Calculated properties

Calculations on RhScAl₂S₆ in R3̄, rhombohedral with HSE06 yield a computed E_gap of 2.15 eV. Calculations on Li6PO5Br in F-43m with DSH yield a computed E_gap of 9.15 eV. Calculations on SrPbSO6 in P312 with HISS+SOC yield a computed E_gap of 4.30 eV. With AM05, we obtain for ordered K₀.₅Rb₀.₅AgO₂ in Amm2, orthorhombic (under 7.5 GPa) a computed E_gap of 0.58 eV.